DFT results

compound	symmetry	case	functional	remark	result
Cs1 K1 O1	C2/m, No. 12	neutral potassium interstitial, 36-atom cell, μi = μi(pure element)	GGA-PBEsol	-	defect formation enthalpy ΔHf 0.51 eV
Ag2 Ga9 Mg3	C2/m, No. 12	lead incorporated on the silver sublattice, substitution level 1/4	r²SCAN+SOC	doubtful: it includes the strain energy of another functional's geometry	substitution energy 1.53 eV
Al1 Au3 Ba4	Pmm2, No. 25	neutral aluminum antisite on the gold site (site 2 of 3), 32-atom cell, μi = μi(pure element)	r²SCAN+SOC	doubtful: it includes the strain energy of another functional's geometry	defect formation enthalpy ΔHf 1.25 eV
Ge1 Sb1 Te1	Pnna, No. 52	-	rev-vdW-DF2	-	mh* (harmonic average over directions) 0.377 mₑ
NiSe	P-3m1	sheet, 2 layers	DFT-LDA	-	work function φ 4.69 eV
(11-20)-oriented Bi2 Cs1 Na5 surface	P3m1, No. 156	slab thickness = 8.2 Å	DFT-LDA	-	work function φ 2.54 eV
Mo1 Nb1 Se8 Ta2	P-6m2, No. 187	bismuth incorporated on the tantalum sublattice, 25% Bi-doped	HSE	-	D(E) averaged from about 0.4 eV below to about 0.4 eV above EF 0.438 states/eV per atom
Al2 Ca1 Pd3	P6/mmm, No. 191	-	SevenNet-0 (machine-learned potential)	-	compression modulus 104 GPa
(100)-oriented La1 Mg2 Zn4 surface	I4/mmm, No. 139	slab thickness = 3.5 Å	r²SCAN	-	D(E) averaged from about 0.2 eV below to about 0.2 eV above EF 0.866 states/eV per atom
Bi1 Cu2 La1 O2 Te2	P4mm, No. 99	-	HSE	-	calculated largest eigenvalue gap in the neighborhood of the Fermi level 0.664 eV; calculated occupied-unoccupied gap 0.664 eV
Ac1 F6 Ga1	R-3m, No. 166	-	r²SCAN	-	calculated Eg^dir 7.173 eV
AgH4WNS4	I-4	P substituting for N, 1 in 4	r²SCAN+D3(BJ)	-	substitution energy 2.03 eV
Cu3 Ni4 Pd1	P2/c, No. 13	gold incorporated on the copper sublattice (site 1 of 2), substitution level 1/12	r²SCAN+rVV10	doubtful: it includes the strain energy of another functional's geometry	substitution energy 0.25 eV
(100)-oriented Cu1 Ge1 Si1 Ti1 surface	P4/nmm, No. 129	slab thickness = 10.8 Å	r²SCAN+SOC	-	work function φ 4.63 eV
Ag1 Cr1 F1 O3	C2/m, No. 12	two-dimensional structure, 2-layer slab	HSE06+D3	-	calculated Eg^dir 3.279 eV
dicalcium plumbide (Ca2Pb)	Pnma, No. 62	(100) face, slab thickness = 11.0 Å	r²SCAN	-	valence band maximum below the vacuum level 2.84 eV
hafnium germanate (HfGeO4)	P4/nbm, No. 125	(100) face, slab thickness = 5.1 Å	r²SCAN	-	valence band maximum below the vacuum level 7.68 eV
Nb1 O10 V1 W2	C2, No. 5	-	HSE	-	total magnetic moment per atom 0.14 μB per atom
Cd6 Hg1 Te7	R3m, No. 160	neutral cadmium antisite on the tellurium site (site 2 of 7), 42-atom cell, μi = μi(pure element)	MACE-MPA-0+D3(BJ) (machine-learned potential)	-	defect formation enthalpy ΔHf 2.40 eV
H8CdC4N6S4	P-1	-	rev-vdW-DF2	-	calculated largest eigenvalue gap in the neighborhood of the Fermi level 3.341 eV; calculated occupied-unoccupied gap 3.341 eV
Fe1 La1	R-3m, No. 166	-	PBEsol+DMFT	-	highest long-lived on-site d-electron moment in the paramagnetic (PM) phase 0.913 μB; maximum short-time (τ = 0) d-shell moment 1.978 μB
delafossite PdCoO2	R-3m, No. 166	manganese incorporated on the cobalt sublattice, substitution level 1/7	GGA-PBEsol	-	D(E) averaged from about 0.4 eV below to about 0.4 eV above EF 0.385 states/eV per atom; spin polarisation near the Fermi level -14.45 %; net magnetic moment of the simulation cell (spin only) 2.485 μB; max. atomic spin moment ms 2.365 μB
InGaAl2P4	Amm2	Ti substituting for In, 1 in 4	DFT-LDA	doubtful: it includes the strain energy of another functional's geometry	substitution energy 0.23 eV
Co3 Fe2	-	(0001) slab, ≈8-Å-thick layer, film plane {111} in the underlying cubic frame, outermost Co exchanged for Mn	r²SCAN	-	D(E) averaged from about 0.2 eV below to about 0.2 eV above EF 0.584 states/eV per atom; spin polarisation near the Fermi level -62.45 %; max. atomic spin moment ms 4.205 μB